Computed values

## reaction Cu(iPr-amd)* → Cu(CH3CH(CH2)NC(CH3)NCH(CH3)CH3)* + H* on Al-terminated θ-CuAl2(001) precovered with 3.8 CH3 per nm², 1.83 nm² cell, iPr-amd: N,N'-diisopropylacetamidinate
r²SCAN+rVV10//rev-vdW-DF2 results
remark: the same calculation in rev-vdW-DF2 missed its lab check on clean surfaces' barriers; the surface itself rearranges; the layer rearranges into a lower form than its reference; the search may have missed a lower arrangement of the layer
reaction barrier measured from the adsorbed reactant: 1.88 eV

## CCCCC(ads) → CCC(ads) + C2(ads) on NiSi<sub>2</sub>(111) with Si termination
r²SCAN+rVV10//rev-vdW-DF2 results
remark: the same calculation in rev-vdW-DF2 missed its lab check; the surface itself rearranges
reaction barrier measured from the adsorbed reactant: 1.35 eV

## the reaction Ru(C2H4)Cl(CO)3* → RuCl(CO)3* + C2H4* on Ru(0001)
RPBE//rev-vdW-DF2 results
remark: a ligand is bound by another atom than usual; only an estimate, as no saddle converged
reaction barrier measured from the adsorbed reactant: 0.63 eV

## *N<sub>2</sub>H<sub>4</sub> → *NH<sub>2</sub>NH + *H over Ir(211)
optB88-vdW//rev-vdW-DF2 results
remark: the same calculation in rev-vdW-DF2 missed its lab check
reaction barrier measured from the adsorbed reactant: 0.70 eV
E<sub>TS</sub> − E(gas-phase reactant): -1.31 eV

## surface decomposition of SiHF* to SiF* + H* on the Si termination of TiSi<sub>2</sub>(111) in the C54 phase
optB88-vdW//rev-vdW-DF2 results
remark: the same calculation in rev-vdW-DF2 missed its lab check; the surface itself rearranges
reaction barrier measured from the adsorbed reactant: 0.63 eV

## the reaction HCO* → CH* + O* on Mo(111)
r²SCAN+rVV10//rev-vdW-DF2 results
remark: the same calculation in rev-vdW-DF2 missed its lab check
reaction barrier measured from the adsorbed reactant: 0.48 eV

## the reaction C2H5* → CH3CH* + H* on Ni/Si-terminated NiSi(010) (axes b < a < c)
optB88-vdW//rev-vdW-DF2 results
remark: the same calculation in rev-vdW-DF2 missed its lab check
reaction barrier measured from the adsorbed reactant: 1.30 eV

## reaction Zr(CH3NCH2)(N(CH3)2)2(Cp)* → Zr(N(CH3)2)2(Cp)* + CH3NCH2* on Si-terminated ZrSi2(021) (axes c < a < b)
rev-vdW-DF2 results
remark: this method missed its lab check
reaction barrier measured from the adsorbed reactant: 1.12 eV

## surface reaction Ni(CH<sub>3</sub>N(CH<sub>3</sub>)CH<sub>2</sub>CHN(CH<sub>3</sub>)CH<sub>3</sub>)Cl<sub>2</sub>(ads) → NiCl<sub>2</sub>(ads) + CH<sub>3</sub>N(CH<sub>3</sub>)CH<sub>2</sub>CHN(CH<sub>3</sub>)CH<sub>3</sub>(ads) on NiAl(110) with mixed Al/Ni termination
optB88-vdW//rev-vdW-DF2 results
remark: the same calculation in rev-vdW-DF2 missed its lab check; the barrier may be far too high, as the path may not begin at the reactant's lowest pose
reaction barrier measured from the adsorbed reactant: 1.21 eV

## *C<sub>2</sub>H<sub>4</sub> → *CH<sub>2</sub>CH + *H over Rh(211)
optB88-vdW//rev-vdW-DF2 results
remark: the same calculation in rev-vdW-DF2 missed its lab check
reaction barrier measured from the adsorbed reactant: 0.47 eV
E<sub>TS</sub> − E(gas-phase reactant): -1.09 eV

## dissociation of adsorbed SiICH₃ into SiCH₃* and I* on Si-terminated Mo₃Si(110)
r²SCAN+rVV10//rev-vdW-DF2 results
remark: the same calculation in rev-vdW-DF2 missed its lab check
reaction barrier measured from the adsorbed reactant: 0.09 eV

## reaction Si(CH3)(N(C(CH3)(NCH3))(CH3))* → SiN(C(CH3)(NCH3))(CH3)* + CH3* on Cu(111)
rev-vdW-DF2 results
remark: this method missed its lab check
reaction barrier measured from the adsorbed reactant: 1.39 eV

## reaction CoO(Cp)* → Co(Cp)* + O* on Co(0001)
optB88-vdW//rev-vdW-DF2 results
remark: the same calculation in rev-vdW-DF2 missed its lab check; the barrier may be too low, as DFT didn't follow the whole path; the barrier may be far too high, as the path may not begin at the reactant's lowest pose
reaction barrier measured from the adsorbed reactant: 0.88 eV

## Co–ligand bond scission on Al/Co-terminated CoAl(110) (Co(cyclo[C(CHCH<sub>3</sub>)CHCHCHCH])* → Co* + cyclo[C(CHCH<sub>3</sub>)CHCHCHCH]*)
r²SCAN+rVV10//rev-vdW-DF2 results
remark: the same calculation in rev-vdW-DF2 missed its lab check; the energy of spin polarization is rev-vdW-DF2's; the program warned about an electronic state; may be too high, as its change with spin is borrowed; the barrier may be far too high, as the path may not begin at the reactant's lowest pose; the slab's lower magnetic state isn't used
reaction barrier measured from the adsorbed reactant: 1.25 eV

## the reaction CH2NH2* → CH2NH* + H* on Mo/N-terminated β-Mo2N(001)
optB88-vdW//rev-vdW-DF2 results
remark: the same calculation in rev-vdW-DF2 missed its lab check; the program warned about an electronic state
reaction barrier measured from the adsorbed reactant: 1.10 eV

## *CCCH<sub>2</sub>CH(O)O → *CCCH<sub>2</sub>CHO + *O over W(110)
r²SCAN+rVV10//rev-vdW-DF2 results
remark: the same calculation in rev-vdW-DF2 missed its lab check
reaction barrier measured from the adsorbed reactant: 0.59 eV

## elementary step Al(CH<sub>2</sub>CHCH<sub>2</sub>)Cl* → AlCl* + CH<sub>2</sub>CHCH<sub>2</sub>* on IrAl(110) with mixed Al/Ir termination
RPBE//rev-vdW-DF2 results
reaction barrier measured from the adsorbed reactant: 0.39 eV

## Ta(CH<sub>3</sub>O)<sub>3</sub>(NH)* → Ta(CH<sub>3</sub>O)<sub>3</sub>N* + H* on the N-terminated ε-TaN(10-11) surface
optB88-vdW//rev-vdW-DF2 results
remark: the same calculation in rev-vdW-DF2 missed its lab check
reaction barrier measured from the adsorbed reactant: 0.77 eV